## AcPtI, v_Ac (q = 0) defect in a sheet, 24-atom simulation cell
PBEsol results
remark: doubtful
work function: 4.8 eV

## Rh3NiAl6 (P3m1), (11-20) surface plane, slab thickness = 8.2 Å
WC results
work function: 4.5 eV

## LaIn3Bi2 (C2/c), (001) surface plane, slab thickness = 9.2 Å
WC results
work function: 3.7 eV

## Ba2Cu3O5 (Cmmm), (100) surface, 7.9 Å film
LDA results
work function: 4.0 eV

## CaNiSb2 (P4/nmm), (100) surface plane, slab thickness = 8.6 Å
r²SCAN results
remark: doubtful
work function: 4.0 eV

## double perovskite Ba2CaReO6 (I4/m), (100) surface plane, slab thickness = 11.8 Å
HSE06 results
work function: 2.7 eV

## Sc3Ir2In3 (P-62m), (10-10) surface, 19.2 Å film
r²SCAN+D3(BJ)-ATM+SOC results
work function: 3.5 eV

## ZrAu2Ga (Fm-3m), (110) surface, 7.0 Å film
r²SCAN results
work function: 4.4 eV

## Hf6CuZn5 (Immm), (001) surface plane, slab thickness = 6.9 Å
HSE03 results
work function: 4.4 eV

## BaIr2BAs (I4mm), (100) surface plane, slab thickness = 6.0 Å
r²SCAN+SOC results
work function: 4.0 eV

## Mo2RuNi (I4/mmm), (100) surface, 3.8 Å film
HISS results
work function: 4.3 eV

## Pt6Cu5Sb, (001)-oriented slab, ~12 Å thick, indexed on the ordered crystal's axes, outermost Cu replaced by Au
HSE12 results
work function: 5.4 eV

## MnNi5 (Cmmm), (100) surface plane, slab thickness = 3.5 Å
PBEsol results
work function: 4.8 eV

## YAu4Zn3 (R-3m), (10-10) surface plane, slab thickness = 5.1 Å
r²SCAN results
work function: 4.1 eV

## Ti8Ta (I4/mmm), (110) surface, 12.2 Å film
HSEsol results
work function: 3.9 eV

## GdTiO3 (Pnma), (100) surface plane, slab thickness = 11.2 Å
r²SCAN results
remark: doubtful
work function: 3.2 eV

## Ca2Sn2AsP, (110) film, about 12 Å thick, with Sr for the outermost Ca
r²SCAN results
work function: 3.6 eV

## Sc4HfPd5 (P4/mmm), (101) surface plane, slab thickness = 12.8 Å
r²SCAN results
work function: 3.7 eV

## CaPdBi, (100)-oriented slab, ~11 Å thick, indexed on the ordered crystal's axes, outermost Bi replaced by In
HSE06 results
work function: 3.8 eV

## BaNiSn (P2_13), (110) surface plane, slab thickness = 9.7 Å
r²SCAN results
work function: 2.5 eV

## Hf8Sn (I4/mmm), (101) surface plane, slab thickness = 7.8 Å
HSE06 results
work function: 3.5 eV

## LaIrSb (P-62m), (10-10) surface plane, slab thickness = 12.9 Å
r²SCAN results
work function: 2.7 eV

## Ta8Zn (I4/mmm), (110) surface plane, slab thickness = 13.6 Å
HSE06 results
work function: 5.1 eV

## Ta8Ni (I4/mmm), (110) surface plane, slab thickness = 20.2 Å
r²SCAN+rVV10 results
work function: 5.0 eV